First-principles data

We ran r2SCAN+U on monoclinic PdMnO₄ (space group No. 10) and found that its calculated band gap is 0.14 eV.